Computed values

[r2SCAN ΔSCF on r2SCAN+rVV10 geometries] Al2O3(0001) (α phase, clean surface), Si atom (in C3H9Si; bonded to 3 C, and to O of the surface) of the adsorbed product of the step SiMe3(NMe2) → SiMe3* + NMe2*, coverage 0.73 per nm² (remark: its lab check passed, but had no case like this; the product may have lower forms): Si 2p3/2 BE (vs. E_vac of the adsorbate-free surface, one-point calibration to experiment) = 105.38 eV